formula & symmetry & functional & energy relative to the Pca21 structure [meV/atom] \\
\hline
ZrO2 & P42/nmc & DFT-PBEsol & 8.87 \\